First-principles data

1. Mg at the Σ9 (114)[1-10] symmetric tilt grain boundary in bcc Mo, substituting for Mo 2.1 Å from the boundary plane, one solute atom per 0.84 nm²: r²SCAN (remark: this method missed its lab check) dopant or impurity segregation energy, bulk Mo substitutional site as zero (negative if trapped) -0.10 eV